Formula  Case  Method  Remark  Result
free-standing (110) slab of monoclinic (P21/c) HfO2 with 8 cation layers  in-plane lattice relaxed, with areas as cut, bare  r2SCAN+rVV10  not checked against measurements  surface energy per unit area (mean of both faces) 1.86 J/m²; energy difference E − E_m (m: bulk monoclinic P21/c phase) 551.1 meV per cation; absolute vacuum-level difference between the two surfaces 0.01 eV
free-standing (-101) slab of monoclinic (P21/c) Hf0.5Zr0.5O2 with 10 cation layers  Hf and Zr in alternate planes, bare  one-shot HSE06 on r2SCAN+rVV10 orbitals and geometries  not checked against measurements  surface energy per unit area (mean of both faces) 1.40 J/m²; energy difference E − E_m (m: bulk monoclinic P21/c phase) 306.7 meV per cation
a free-standing (010) film of 6 cation layers cut from monoclinic (P21/c) ZrO2  with 1 NH3 taken up on each face per 27 Å² cell  r2SCAN on r2SCAN+rVV10 geometries  not checked against measurements  surface energy per unit area (mean of both faces, relative to the crystal and free NH3 at 0 K) 1.01 J/m²; energy measured from the monoclinic (P21/c) bulk and a reservoir of free NH3 at 0 K 280.4 meV per cation; integral adsorption energy per NH3, starting from the uncovered film (negative for exothermic uptake) -0.639 eV
unsupported monoclinic θ-Al2O3(100) film (C2/m, 6 cation layers)  indexed on a 11.8 × 2.9 × 5.6 Å cell, 2×1 cell, with 2 H2O taken up on each face per 33 Å² cell  LDA on r2SCAN+rVV10 geometries  the same calculation in r2SCAN+rVV10 missed its lab check  surface energy per unit area (mean of both faces, relative to the crystal and free H2O at 0 K) -0.19 J/m²; integral adsorption energy per H2O, starting from the uncovered film (negative for exothermic uptake) -1.119 eV
free-standing (001)-oriented anatase TiO2 film (I41/amd, 8 cation layers thick)  bare  r2SCAN on r2SCAN+rVV10 geometries  not checked against measurements  surface energy per unit area (mean of both faces) 1.18 J/m²; absolute vacuum-level difference between the two surfaces 0.00 eV
MoSi2  (320) surface, C11b structure, unreconstructed, vicinal to (110)  r2SCAN+rVV10 on rescaled PBEsol geometries  not checked against measurements  surface energy per unit area 2.74 J/m²